When A-site-ordered perovskite Cu3Fe4NdO12 is calculated with Boltzmann equation in r²SCAN+U, the mean phonon Γ/ω at 300 K (r2SCAN+U BTE) is 1.50 %.

We ran Boltzmann equation in r²SCAN+U on orthorhombic lanthanum molybdenum oxide (LaMoO3) (Pnma) (temperature: 300) and found that its mean phonon Γ/ω at 300 K (r2SCAN+U BTE) is 2.20 % and its off-diagonal share of the phonon thermal conductivity at 300 K in an r2SCAN+U BTE calculation is 7.21 %.

We ran Boltzmann equation in r²SCAN+U on rhombohedral CoLi2O24P6Ti3 (R3) and found that its mean phonon Γ/ω at 300 K (r2SCAN+U BTE) is 9.11 %.

We ran Boltzmann equation in r²SCAN+U on triclinic gadolinium copper oxide (Gd3CuO6) (P-1) (temperature: 300) and found that its mean phonon Γ/ω at 300 K (r2SCAN+U BTE) is 2.60 % and its off-diagonal share of the phonon thermal conductivity at 300 K in an r2SCAN+U BTE calculation is 12.62 %.

When MnVO4 (Cmcm) (temperature: 300, grain: 50) is calculated with Boltzmann equation in r²SCAN+U+rVV10, the mean phonon Γ/ω at 300 K (r2SCAN+U BTE) is 2.65 % and the off-diagonal share of the phonon thermal conductivity at 300 K in an r2SCAN+U BTE calculation is 5.90 %.

When tetragonal ClMoO5PRb (P4/nmm) is calculated with Boltzmann equation in r²SCAN+U, the mean phonon Γ/ω at 300 K (r2SCAN+U BTE) is 13.9 %.

We ran Boltzmann equation in r²SCAN+U on cryolite-type CuF6Na3 and found that its mean phonon Γ/ω at 300 K (r2SCAN+U BTE) is 9.92 %.

When orthorhombic copper cadmium vanadium oxide (CuCdVO4) (Cmcm) is calculated with Boltzmann equation in r²SCAN+U, the mean phonon Γ/ω at 300 K (r2SCAN+U BTE) is 15.3 %.